Ta7W (space group Im-3m), (001) in-plane biaxial strain of +3% by DFT-PBE → density of states within about 0.2 eV of the Fermi level 1.228 states/eV per atom, energy relative to the unstrained cell 20.77 meV/atom, mean in-plane stress, positive in tension 6.073 GPa
Ge2In2Te5 (space group P-3m1) by SCAN (remark: doubtful) → density of states within about 0.2 eV of the Fermi level 0.158 states/eV per atom
CSi3 (space group C2) by PBE+SOC → density of states within about 0.2 eV of the Fermi level 0.255 states/eV per atom
Ge3C (space group P3m1), +2.4% biaxial strain in the (10-10) plane by RPBE → density of states within about 0.2 eV of the Fermi level 0.154 states/eV per atom
δ′-niobium nitride (space group P63/mmc) by optB88-vdW → density of states within about 0.2 eV of the Fermi level 0.324 states/eV per atom, mean Fermi velocity 3.997 10⁵ m/s
AgTe (space group F-43m) by DFT (LDA) → density of states within about 0.2 eV of the Fermi level 0.770 states/eV per atom, mean Fermi velocity 6.239 10⁵ m/s
Hf4CN3 (space group I4/mmm), at 8 GPa by LAK → density of states within about 0.2 eV of the Fermi level 0.234 states/eV per atom
EuGe2-type calcium disilicide, (11-20) in-plane biaxial strain of -1.5% by DFT-PBEsol → density of states within about 0.2 eV of the Fermi level 0.209 states/eV per atom, mean Fermi velocity 6.475 10⁵ m/s, mean in-plane stress, positive in tension -1.793 GPa
CuNi3Sn2Bi (space group Cm), ε_[001] = -1%, uniaxial by DFT-PBEsol → density of states within about 0.2 eV of the Fermi level 0.499 states/eV per atom, energy relative to the unstrained cell 0.400 meV/atom, uniaxial stress, positive in tension -0.948 GPa
Nb (space group Im-3m) by DFT-PBEsol → density of states within about 0.2 eV of the Fermi level 1.468 states/eV per atom, mean Fermi velocity 5.773 10⁵ m/s
WMoN2 (space group P63/mmc) by optB88-vdW → density of states within about 0.2 eV of the Fermi level 0.368 states/eV per atom
AgAuTcCl6 (space group R3) by optB88-vdW → density of states within about 0.2 eV of the Fermi level 1.035 states/eV per atom
ReSTe, sheet, on the lattice of WSTe by WC → density of states within about 0.2 eV of the Fermi level 1.013 states/eV per atom
orthorhombic nickel germanide (space group Pnma), ε_[100] = +0.8%, uniaxial by DFT-r2SCAN → density of states within about 0.2 eV of the Fermi level 0.296 states/eV per atom, energy relative to the unstrained cell 0.444 meV/atom, uniaxial stress, positive in tension 1.382 GPa
Ti4CN3 (space group C2/m) by DFT-PBEsol → density of states within about 0.2 eV of the Fermi level 0.373 states/eV per atom
Ir2Au2Ga3Sn3 (space group Pm) by DFT-PBE → density of states within about 0.2 eV of the Fermi level 0.277 states/eV per atom